Computed values

r²SCAN+rVV10 run on La3AlS6 (Cmc21), (221) facet finished: surface energy per unit area = 0.70 J m⁻²
DFT-r2SCAN run on Ta4BeAl (P4/mcc), (102) facet finished: surface energy per unit area = 3.04 J m⁻²
DFT-r2SCAN run on SrPd8Cu4 (I4/mmm), (110) facet finished: surface energy per unit area = 1.50 J m⁻²
DFT-r2SCAN run on Sr5Bi2Sb2 (Cmce), (001) facet finished: surface energy per unit area = 0.48 J m⁻²
DFT-r2SCAN run on BaNi2Si2 (I4/mmm), (102) facet, no spin finished: surface energy per unit area = 0.99 J m⁻²
DFT-r2SCAN run on EuRuB4 (Pbam), (010) facet finished: surface energy per unit area = 2.41 J m⁻²
r²SCAN+rVV10 run on ordered CaTe0.25Se0.75 (R3m), (11-23) facet finished: surface energy per unit area = 0.58 J m⁻²
DFT-r2SCAN run on Na2Pd6P (Fm-3m), (111) surface finished: surface energy per unit area = 1.26 J m⁻²
DFT-r2SCAN run on Fe7Co (R-3m), (10-17) surface finished: surface energy per unit area = 2.66 J m⁻²
r²SCAN+rVV10 run on Pt7Cu5 (C2/m), (131) surface finished: surface energy per unit area = 2.07 J m⁻²
DFT-r2SCAN run on Er2CuGe4O12 (P-1), (111) facet finished: surface energy per unit area = 0.87 J m⁻²
r²SCAN+rVV10 run on ordered HgTe0.2S0.8 (P3m1), (11-22) facet finished: surface energy per unit area = 0.30 J m⁻²